Calculated properties

PBEsol on r2SCAN+rVV10 geometries predicts that rutile TiO₂ with 2 Y_Ti and 1 V_O per 8-f.u. cell (pseudomorphic (110) film on MoO₂, lowest-energy arrangement identified, space group P1, parent rutile axes, a ≤ b) (remark: this method missed its lab check; the rutile cell is partly reconstructed; functionals give different space groups; for one orientation of the dopants) has a high-frequency dielectric constant along a of 4.90, a relative permittivity at optical frequencies for E ∥ b of 5.03 and an electronic (ion-clamped) permittivity along c of 5.59. PBEsol predicts that rutile TiO₂ with 2 Al_Ti and 1 V_O per 8-f.u. cell (energetically preferred among sampled configurations, (110) thin film coherent with RuO₂, Cm structure, axes a ≤ b of the rutile parent cell) (remark: the same calculation in PBEsol on the r2SCAN+rVV10 structure missed its lab check) has a high-frequency dielectric constant along a of 5.62, a relative permittivity at optical frequencies for E ∥ b of 5.62 and an electronic (ion-clamped) permittivity along c of 6.30.